Computed values

C (Fd-3m), B on C's site next to B on C's site, in its lowest form at each charge | DD-r2SCAN (remark: the pair may not be bound) | algebraically smallest eigenvalue of P_ij, the elastic dipole tensor, in the -2 charge state with E_F at the valence-band edge (positive if the crystal expands): 11.2 eV | intermediate principal value of the elastic dipole tensor (positive = expansive) for charge state -2, Fermi level at the VBM: 11.2 eV | maximum principal elastic dipole, charge -2, E_F − E_VBM = 0 (positive for expansion): 11.5 eV
Q³ α-cristobalite SiO2(101) surface (4.9 SiOH nm⁻²), band of the O-H stretch of weakly hydrogen-bonded OH bonded to Si (2 modes per cell) at the reacting site before the step O-HfCl3* + H2O → O-HfCl2(OH)* + HCl (earlier: HfCl4 binds at O-H and loses Cl as HCl), in-plane cell area of 1.6 nm² | DFT-PBEsol (remark: such values missed their lab check in r2SCAN+rVV10) | intensity-weighted harmonic frequency ΣI_iω_i/ΣI_i: 3598 cm^-1
Se-doped GaAs (F-43m, 8.1×10²⁰ cm⁻³, 3.7% of As sites substituted), periodic charge-neutral doping, pristine r2SCAN lattice constants, SOC not included | DFT-r2SCAN (remark: not checked against measurements) | computed undoped host band gap: 0.926 eV
adsorbate-free amorphous HfO2, ligand transfer O* + NbCl5 → O-NbCl4* + Cl*, which hands Cl to a top Hf atom (originally bonded to 5 O), surface area of 1.19 nm² per cell | rev-vdW-DF2//r2SCAN+rVV10 (remark: not checked against measurements; one patch of a glass that a learned potential made) | adsorption energy before reaction (negative if bound): -2.83 eV | E(product) − E(separated reactants): -2.84 eV
TiO2(101) (anatase, clean surface), ordered monolayer of the thiol C11H24OS (R-SH → RS* + H*, R = 11-hydroxyundecyl, H* on a surface anion), 5.17 × 10¹⁴ molecules/cm², 2 per cell | r2SCAN+rVV10 on rev-vdW-DF2 geometries (remark: this kind of calculation missed its lab check; such changes were mostly too negative; protons moved, so the layer isn't quite the equation's product) | work function shift ΔΦ on coating (vacuum-level step, excluding band bending): -0.43 eV
Al(CH3)* + H* → Al* + CH4* on the Mo(111) surface | harmonic transition-state theory on rev-vdW-DF2 (remark: this method missed its lab check on barriers) | log10 k_fwd (s⁻¹ per site, unit coverages) at 200 °C: 4.4 | log10 k_fwd (s⁻¹ per site, unit coverages) at 300 °C: 6.0 | log10 k_fwd (s⁻¹ per site, unit coverages) at 400 °C: 7.1 | log10 of the site-normalized backward rate constant in s⁻¹ at unit coverages, 300 °C: 6.5
amorphous 3:2:1 indium-gallium-zinc oxide, O atom (bonded to 1 In and 2 Ga; 3.59 Å from the defect) at an O vacancy (charge 0; the missing O was bonded to 2 In and 1 Ga; nearest metals In at 1.8 Å, In at 2.3 Å, Ga at 2.6 Å, Ga at 3.0 Å and Ga at 3.3 Å) | HSE06 on r2SCAN geometries (remark: such values missed their lab check; a learned potential made the glass; it may ionize in a larger cell) | ¹⁷O quadrupole coupling constant (C_Q): 6.31 MHz
initially clean InP(110) after adsorption of 12.2 Cl atoms per nm², removal of one surface atom as InCl3(g), surface area of 1.47 nm² per cell | rev-vdW-DF2//r2SCAN+rVV10 (remark: not checked against measurements; a rebuilt layer, which a real surface needn't reach; an upper bound) | energy of removal at the most favourable site found, using surface ligands where any are needed: 1.47 eV
reactant complex of the gas-phase abstraction Pt(MeCp)(CH3)3 + OH → Pt(MeCp)(CH2)(CH3)2 + H2O, S = 1/2 | PW6B95-D3(BJ)//ωB97X-D3(BJ) (remark: not checked against measurements) | H − H(separated reactants) at 298 K: -20.6 kJ mol⁻¹
single H atom trapped in an O vacancy in low-density amorphous InGaZnO4 (5.24 g cm⁻³), charge: 0, H–Ga bond: 1.65 Å, H–Zn bond: 1.75 Å, nearest O to H: 2.80 Å | DFT-r2SCAN (remark: a learned potential made the glass) | Bader atomic charge of H: -0.45 e
pair of neutral Fe and Mo atoms in vacuum, minimum-energy electronic state among those found | scalar-relativistic r2SCAN | ΔE from the lowest to the next-lowest electronic configuration found at R = 0.5 Å: 0.19 eV | ΔE from the lowest to the next-lowest electronic configuration found at R = 0.6 Å: 0.45 eV | ΔE from the lowest to the next-lowest electronic configuration found at R = 0.7 Å: 0.09 eV | ΔE from the lowest to the next-lowest electronic configuration found at R = 0.8 Å: 0.40 eV | ΔE from the lowest to the next-lowest electronic configuration found at R = 0.9 Å: 0.22 eV | ΔE from the lowest to the next-lowest electronic configuration found at R = 1.1 Å: 0.02 eV
slab model of the orthorhombic Pca21 Hf0.5Zr0.5O2 (010) surface (free-standing, 7 cation layers), P ∥ c, alternating Hf/Zr planes, unpassivated | HSE06 on r2SCAN+rVV10 geometries (remark: not checked against measurements; the k-mesh can miss a band edge) | ionization energy (IE) on the side with the higher vacuum energy: 8.11 eV | ionization potential (IP) at the face with the lower vacuum level: 8.04 eV | electron affinity referenced to the higher of the slab's two vacuum levels: 3.12 eV | lower-vacuum-level-side electron affinity: 3.05 eV | computed energy gap (counting any surface states): 5.0 eV
reaction Ru(dmbd)(CO)3* + O* → Ru(CO)3* + CH3C(CH2)C(CH3)CH2O* on Ru(10-15), dmbd: 2,3-dimethylbutadiene | harmonic transition-state theory on optB88-vdW//rev-vdW-DF2 (remark: the same calculation in rev-vdW-DF2 missed its lab check on barriers; only an estimate, as no saddle converged) | log10 k_fwd (s⁻¹ per site, unit coverages) at 200 °C: -8.5 | log10 k_fwd (s⁻¹ per site, unit coverages) at 300 °C: -4.2 | log10 k_fwd (s⁻¹ per site, unit coverages) at 400 °C: -1.1 | log10 of the site-normalized backward rate constant in s⁻¹ at unit coverages, 300 °C: -11.3
an isolated pair of neutral N and Ne atoms, lowest electronic state found, spin-unrestricted | scalar-relativistic r2SCAN | ⟨S^2⟩ at 0.7 Å separation: 0.82 | ⟨S^2⟩ at 0.8 Å separation: 0.76 | ⟨S^2⟩ at 0.9 Å separation: 0.76 | ⟨S^2⟩ at 1 Å separation: 0.76 | ⟨S^2⟩ at 1.1 Å separation: 0.76 | ⟨S^2⟩ at 1.2 Å separation: 0.76
amorphous Hf2Si2O5N2, reaction Hf-O + H2O → Hf-OH + H-O of one molecule with one Hf-O bond, at one 2.21 Å bond picked for a low transition state, with the attacked Hf bonded to 6 O, and the leaving O to 3 Hf at angles of 99° and 137° to the bond | r2SCAN+rVV10 (remark: a learned potential made the glass; other bonds change too) | zero-point correction ΔE_ZPE for the intact molecule adjacent to the bond before reaction (vs. isolated molecule and pristine glass): 0.10 eV
H interstitial in amorphous In-Zn-O (In:Zn = 5:1) | HISS + transition-state theory with r2SCAN prefactors (remark: a learned potential made the glass; the activation energy is too high, to judge by measurements) | standard deviation among samples of the activation energy of the defect diffusivity D, charge +1, 100 to 400 °C: 0.14 eV
α-Si3N4 (P31c), Sc on Si's site, on the 6c site with 4 N neighbours at a mean 1.74 Å | r2SCAN with HSE06 band edges (remark: a further charge may be stable; this method missed its lab check) | most positive stable charge state: 1 e | lowest thermodynamically stable charge state: -1 e
bare TiN(100) substrate compared with an amorphous Si3N4 substrate exposing 4.3 NH2 and 4.3 NH sites per nm², initial uptake of Si2Cl6 with no inhibitor, precursor pressure of 10 Pa | transition-state theory on optB88-vdW//r2SCAN+rVV10 (no better than guessing on published processes) (remark: r2SCAN+rVV10 missed its lab check on sticking probabilities; first steps on ideal surfaces, not a film's selectivity; one patch of a glass that a learned potential made; the slab has a lower form; this approach missed its lab check on selectivity; uptake on TiN(100) may be too high) | orders of magnitude in uptake-rate ratio, TiN(100) over Si3N4, at 250 °C: 0.9 | orders of magnitude in uptake-rate ratio, TiN(100) over Si3N4, at 400 °C: 2.1 | orders of magnitude in uptake-rate ratio, TiN(100) over Si3N4, at 550 °C: 2.7
SiHCl3* → SiCl3* + H* on the Si-terminated NiSi2(111) surface | r2SCAN+rVV10//rev-vdW-DF2 (remark: the same calculation in rev-vdW-DF2 missed its lab check) | intrinsic activation energy of the surface step, from the adsorbed reactant: 0.61 eV | E_TS relative to the gas-phase reactant: 0.20 eV
aqueous [WOF6]²⁻, pentagonal bipyramidal, singlet | B3LYP-D4/C-PCM with no outer waters | ZPE: 40.7 kJ mol⁻¹ | W coordination number: 7
amorphous In-Ga-Zn oxide (In:Ga:Zn = 10:1:1), O atom (bonded to 4 In at 2.09 to 2.32 Å), defect-free, quenched sample 2 | DFT-r2SCAN (remark: such values missed their lab check; a learned potential made the glass) | ¹⁷O quadrupole coupling constant (C_Q): 3.47 MHz | asymmetry η_Q of the quadrupole coupling tensor: 0.24
BaZrO3 with the perovskite structure, (001) film at +3% biaxial strain, space group Ima2, pseudocubic axes a ≤ b | r2SCAN+rVV10 (remark: not checked against measurements; its symmetry isn't settled) | cell parameter a: 4.320 Å | b-axis length: 4.320 Å | c: 4.130 Å | unit-cell volume per formula unit (V/Z): 77.07 Å^3 | average bond angle at the anions bridging octahedra: 174.9 degrees
Pd/Si-terminated Fe2P-type Pd2Si(0001) with a flat, clean surface, cut with its top layer 1.75 Å above the next (Pd/Si) layer, termination variant 1, 145 Å² surface cell | PBEsol + Boltzmann transport (remark: the same calculation in r2SCAN missed its lab check on pure metals) | surface diffuseness 1 − p (0 = fully specular): 0.061 | (ρ − ρ_bulk)·d per surface of a thick film: 3.18 μΩ cm nm | surface diffuseness 1 − p of the unrelaxed structure (0 = fully specular): 0.100 | (ρ − ρ_bulk)·d per surface of a thick film in the fully diffuse limit: 51.79 μΩ cm nm
wurtzite-structure AlN with an overall cation-site La fraction of 8.33% and the dopants filling adjacent cation layers along c in turn, no applied stress or strain, Al44La4N48 cell, mono-domain | DFT-PBEsol (remark: not checked against measurements) | piezoelectric modulus e33: 1.69 C/m2 | piezoelectric modulus e31: -0.58 C/m2 | piezoelectric modulus e15: -0.50 C/m2 | clamped-film piezoelectric coefficient e31,f: -1.18 C/m2